Within binary-encounter-Bethe (BEB) theory on G0W0 levels//ωB97X-D3(BJ), gaseous NF2Cl (name: chlorodifluoroamine) (remark: not checked against measurements) is found to have a total electron ionization cross section at 15 eV of 0.351 Å², a total electron ionization cross section at 20 eV of 1.45 Å², a total electron ionization cross section at 30 eV of 3.62 Å², a total electron ionization cross section at 50 eV of 5.92 Å², a total electron ionization cross section at 70 eV of 6.76 Å² and a total electron ionization cross section at 100 eV of 7.02 Å².
gaseous GeH3F (name: fluorogermane) was studied in binary-encounter-Bethe (BEB) theory on G0W0 levels//ωB97X-D3(BJ) (remark: not checked against measurements), where its total electron ionization cross section at 15 eV equals 0.314 Å², its total electron ionization cross section at 20 eV equals 1.45 Å², its total electron ionization cross section at 30 eV equals 3.28 Å², its total electron ionization cross section at 50 eV equals 4.82 Å², its total electron ionization cross section at 70 eV equals 5.25 Å² and its total electron ionization cross section at 100 eV equals 5.23 Å².